Calculations on scission of surface-bound CF<sub>3</sub>C(O)CCO into surface-bound CC(CF<sub>3</sub>)O and CO on Rh(100) with RPBE//rev-vdW-DF2 yield an energy barrier for the surface reaction from the adsorbed initial state of 0.52 eV.